compound  symmetry  method  remark  formation energy per atom [eV atom⁻¹]
monoclinic Au8Zn2Cd  C2/m, monoclinic  HSE06 hybrid DFT  -  -0.2
rhombohedral AlAgF6  R-3, rhombohedral  WC  doubtful: it includes the strain energy of another functional's geometry  -2.1
orthorhombic Cs2TlCl3  Immm, orthorhombic  HSE06 hybrid DFT  -  -1.7
monoclinic CoSeCl  C2/m, monoclinic  HSE06 hybrid DFT  doubtful: it includes the strain energy of another functional's geometry  -0.6
hexagonal CsGdO2  P63/mmc, hexagonal  MACE-MPA-0 (machine-learned potential)  -  -2.7
tetragonal Tl8Al  I4/mmm, tetragonal  rev-vdW-DF2  doubtful: it includes the strain energy of another functional's geometry  0.1
tetragonal VNi  P4/mmm, tetragonal  TM  -  -0.2
trigonal PbAs2O6  P-31m, trigonal  GGA-PBEsol  -  -1.4
monoclinic Fe2Hf3Si4  C2/m, monoclinic  PET-OMat-S (machine-learned potential)  -  -0.7
V3W4  R-3  PET-OMAD-S (machine-learned potential)  -  -0.1
orthorhombic PbSnMgSe3  Imm2, orthorhombic  r2SCAN meta-GGA  -  -0.8
tetragonal LiZn2AlSe4  I-4, tetragonal  DFT-LDA  -  -0.9